Calculated properties

cubic NNp (No. 225), neutral missing N atom (VN), 32 atoms/cell | PBEsol | DOS near E_F (about ±0.4 eV) 2.056 states/eV per atom | spin polarisation of the electronic states near the Fermi level 68.44 % | net spin magnetization integrated over the cell 45 Bohr magnetons | largest on-site spin moment 2.450 Bohr magnetons